DFT results

## orthorhombic intermetallic Ag6InBi (space group Pmm2)
PBEsol results
calculated band gap Eg: 0.00 eV

## orthorhombic sodium rubidium hydride (NaRb3H4) (space group Pmmm), +0.5% uniaxial strain along [010]
HSE06@PBE results
calculated band gap Eg: 3.32 eV